According to r²SCAN, Cu3ZrO5 in P-1 has a mean atomic volume of 10.9 Å³ per atom.
At the r2SCAN+D4 level, Br₂C₂Cd in P-3m1 shows a mean atomic volume of 22.4 Å³ per atom.